When TiPdGe [No. 216] (under biaxial strain of +1.5% in the (110) plane, other dimensions fixed) is calculated with PBEsol, the lowest zone-center optical phonon frequency (negative if imaginary) is 194.9 cm^-1. When MgCu2Ga [No. 123] (shear strain of +3.6% between the [100] and [001] directions) is calculated with AM05, the lowest zone-center optical phonon frequency (negative if imaginary) is 87.55 cm^-1.